{"compound": "TaNbC2", "space_group": "P-6m2", "method": "AM05", "density of states within about 0.4 eV of the Fermi level [states/eV per atom]": 0.406}
{"compound": "ordered Sn0.5Ge0.5Se2", "space_group": "P2/m", "system": "sheet, 4 layers", "method": "PBE+D3(BJ)", "remark": "doubtful: the gap is so narrow that the bands may be crossed or inverted", "calculated smallest direct gap [eV]": 0.242}
{"compound": "ordered NbWS2.5Se1.5", "space_group": "P3m1", "system": "As incorporated on the S sublattice (site 1 of 5), 1 in 15", "method": "r²SCAN", "density of states within about 0.4 eV of the Fermi level [states/eV per atom]": 0.369}
{"compound": "NbV", "space_group": "Cmmm", "system": "(010) surface plane, 13.9 Å film", "method": "PBEsol", "work function [eV]": 4.10}
{"compound": "ottemannite S3Sn2", "system": "Bi incorporated on the Sn sublattice (site 1 of 2), 12.5% Bi", "method": "PBEsol", "calculated widest gap near the Fermi level [eV]": 0.303, "calculated gap between filled and empty levels [eV]": 0.000, "measured": "undoped S3Sn2 (Pnma): band gap 1.09 eV"}
{"compound": "ordered Cd0.5Hg0.5Te", "space_group": "P-4m2", "system": "Ga incorporated on the Cd sublattice, 1 in 8", "method": "PBEsol", "remark": "doubtful", "substitution energy [eV]": 0.78}
{"compound": "MgTe", "space_group": "Cmc21", "system": "Bi substituting for Te, under +1.5% of biaxial strain in the (10-10) plane, 1 in 16", "method": "PBEsol", "net spin moment of the cell [μB]": 1, "largest spin moment on one atom [μB]": 0.209}
{"compound": "ordered Ba3Si0.5Ge0.5I2", "space_group": "Fdd2", "system": "(010) surface plane, 10.7 Å film", "method": "SevenNet-0 (machine-learned potential)", "surface energy [J/m²]": 0.16}
{"compound": "rutile O2V", "space_group": "P42/mnm", "system": "N incorporated on the O sublattice, 1 in 16", "method": "LDA", "substitution energy [eV]": 3.21}
{"compound": "ordered GaTe0.5Se0.5", "space_group": "P-3m1", "system": "sheet, 1 layer", "method": "LDA", "remark": "doubtful", "electron affinity [eV]": 4.31}
{"compound": "MgSb2Sn", "space_group": "R3m", "system": "neutral interstitial Cu, 28-atom cell, from the pure elements", "method": "LDA", "remark": "doubtful: it includes the strain energy of another functional's geometry", "formation energy [eV]": 0.30}
{"compound": "B6Mn2Ti", "space_group": "R-3m", "system": "neutral interstitial H, 36-atom cell", "method": "r²SCAN", "density of states within about 0.4 eV of the Fermi level [states/eV per atom]": 0.292, "spin polarisation near the Fermi level [%]": 26.41, "net spin moment of the cell [μB]": 22.82, "largest spin moment on one atom [μB]": 2.877}
{"compound": "N2NbZr", "space_group": "P-6m2", "method": "r²SCAN", "density of states within about 0.4 eV of the Fermi level [states/eV per atom]": 0.383}
{"compound": "CoSi2", "space_group": "P4/mmm", "system": "(110) surface plane, 3.8 Å film", "method": "PET-OMat-S (machine-learned potential)", "surface energy [J/m²]": 1.35}
{"compound": "lacunar spinel GaS8V4", "space_group": "F-43m", "method": "PBE", "magnetic moment [μB per atom]": 0.38, "measured": "saturation moment per atom 0.062 μB"}
{"compound": "GeN2OSi", "space_group": "P21", "system": "(001) surface plane, 19.3 Å film", "method": "revPBE", "ionization energy [eV]": 6.19}